Computed values

Formula	System	Theory	Remark	log₁₀(k_−1/s⁻¹), reverse step, per site with θ = 1 for each reacting adsorbate, T = 300 °C
elementary step *ZnI → *Zn + *I on Mo(110)	-	harmonic transition-state theory on RPBE//rev-vdW-DF2	the path may rise further; the barrier may be far too high, as the path may not begin at the reactant's lowest pose; the path may not begin at the reactant's pose; only an estimate, as no saddle converged	5.2
the reaction SiI4* → SiI3* + I* on Si-terminated tetragonal MoSi2(112) precovered with 7.3 Si per nm²	1.24 nm² cell	harmonic transition-state theory on r2SCAN+rVV10//rev-vdW-DF2	the same calculation in rev-vdW-DF2 missed its lab check on clean surfaces' barriers; the surface itself rearranges; the layer rearranges into a lower form than its reference; the search may have missed a lower arrangement of the layer	-5.8
reaction Ru(CH2CHCHCH2)(PhEt)* → Ru(cyclo[C(CH2CH2)CHCHCHCHCH])(CH2CHCHCH2)* + H* on Ru(10-15)	PhEt: ethylbenzene	harmonic transition-state theory on r2SCAN+rVV10//rev-vdW-DF2	the same calculation in rev-vdW-DF2 missed its lab check on barriers; a bond is so stretched that an adsorbate may be little more than its pieces; DFT didn't follow the whole path; further bonds break past the saddle	-7.1